rVV10 predicts that the (10-10) face of HfN (P6₃/mmc) (8.2 Å film) (remark: doubtful: it includes the strain energy of another functional's geometry) has a surface energy σ of 2.27 J/m².
PBE+D3(BJ) predicts that Ag₄Ga₄S₆TeSe (P1) has a calculated widest DOS gap near the Fermi level EF of 0.626 eV and a calculated energy gap between occupied and unoccupied states of 0.626 eV.